Computed values

- rhombohedral Sc₂CBr₂ (space group R3̄m, No. 166), level: amset-hse06, length: 12, thickness: 3, oxide: 0.7, gates: 2, supply: 0.6, off: -8: DEVSIM and ngspice, from AMSET on HSE06's bands ring oscillator stage delay 7.7 ps, ring oscillator energy per stage per cycle 2.39 fJ